Computed values

According to DFT (r2SCAN), a Ga dangling bond (backed by three N) with added OH near the interface of SiO2 on the polar faces of Al0.25Ga0.75N (0.5 Å into the Al0.25Ga0.75N from interface 1, the metal face, (0001), of Al0.25Ga0.75N against SiO2) (remark: one site in one model; the site was built around H, so may be tight; a lower structure may be missing; the passivant also bonds to other atoms; not checked against measurements) has a ΔE_pass vs. O2 and H2 molecules, Fermi level at the Al0.25Ga0.75N midgap (exothermic < 0) of -3.95 eV and a defect passivation reaction energy from H2O evolving 1/2 H2, exothermic negative, E_F at midgap of Al0.25Ga0.75N of -1.47 eV.